{"formula": "monoclinic ZnP₂", "xc": "derived from a search for surface states (r2SCAN)", "semi-local surface gap normalised to the bulk value, Eg,surf/Eg,bulk [%]": 100}
{"formula": "CuBe2AlTe3Se", "sg": "P1", "xc": "derived from a search for surface states (r2SCAN)", "remark": "may differ on a face or cut of like energy", "semi-local surface gap normalised to the bulk value, Eg,surf/Eg,bulk [%]": 69}
{"formula": "AlSiCN", "sg": "Pca2₁", "xc": "derived from a search for surface states (r2SCAN)", "remark": "may differ on a face or cut of like energy", "semi-local surface gap normalised to the bulk value, Eg,surf/Eg,bulk [%]": 70}
{"formula": "CdBeSe2", "sg": "Cc", "xc": "derived from a search for surface states (r2SCAN+rVV10)", "remark": "may differ on a face or cut of like energy", "semi-local surface gap normalised to the bulk value, Eg,surf/Eg,bulk [%]": 100}
{"formula": "Al₄Ge₃O₁₂", "sg": "C2/m", "xc": "derived from a search for surface states (r2SCAN)", "semi-local surface gap normalised to the bulk value, Eg,surf/Eg,bulk [%]": 73}
{"formula": "Dy4Sn3O12", "sg": "P-1", "xc": "derived from a search for surface states (r2SCAN)", "remark": "4f levels left out", "semi-local surface gap normalised to the bulk value, Eg,surf/Eg,bulk [%]": 86}
{"formula": "CaPbS₂", "sg": "Fd-3m", "xc": "derived from a search for surface states (r2SCAN+rVV10)", "semi-local surface gap normalised to the bulk value, Eg,surf/Eg,bulk [%]": 100}
{"formula": "MgAs2", "sg": "I4122", "xc": "derived from a search for surface states (r2SCAN)", "remark": "may differ on a face or cut of like energy", "semi-local surface gap normalised to the bulk value, Eg,surf/Eg,bulk [%]": 90}